First-principles data

Compound  Symmetry  Functional  Bulk elastic modulus [GPa]
Mn3Co2Ni  P-3m1  r2SCAN  189
BeGeO3  No. 39  r2SCAN  90
BaBe8As2P4  No. 71  r2SCAN+rVV10  83
Ta9Fe11Sb10  No. 115  r2SCAN  183
B3O2F5  No. 4  r2SCAN  21
TlNbO2F2  No. 7  r2SCAN+rVV10  59
SrNi2Si  No. 166  r2SCAN  86
HfTaNb2  No. 225  r2SCAN  160
CuTe  Fm-3m  r2SCAN+rVV10  84
Be4SiC3  No. 115  r2SCAN  213
VFeCoBe  No. 216  r2SCAN  245
Pd5HgS  No. 123  r2SCAN  154
NiPdO3  No. 148  r2SCAN  209
Y3ScSi4O14  No. 3  r2SCAN  152
Cs2MgP2O6  No. 166  r2SCAN+rVV10  80
SrGe2O5  No. 62  r2SCAN  42